rev-vdW-DF2 run on α-cristobalite SiO2(101) with 4.9 single silanols per nm², band of the O-H stretch of hydrogen-bonded OH bonded to Si (one mode per cell) at the reacting site before the step O-HfCl3* + H2Se → O-HfCl2(SeH)* + HCl (earlier: HfCl4 binds at O-H and loses Cl as HCl), 1.6 nm² cell (remark: such values missed their lab check in r2SCAN+rVV10) finished: harmonic vibrational wavenumber ν̃ = 3487 cm-1